Simulation summary

amorphous SiO₂ with 4.1 nm⁻² Si-CH₃, one impact of a neutral 25 eV Ar atom, incident along the normal, on a line that passes 0.98 Å from H 1.2 Å above the top and 1.54 Å from H 1.4 Å above the top, slab at 0 K by r2SCAN molecular dynamics (remark: the total energy wasn't well conserved; one trajectory, not a mean; a learned potential made the glass) => max. recoil KE of any O slab atom 0.72 eV, max. recoil KE of any Si slab atom 1.88 eV, max. recoil KE of any C slab atom 4.09 eV, max. recoil KE of any H slab atom 0.68 eV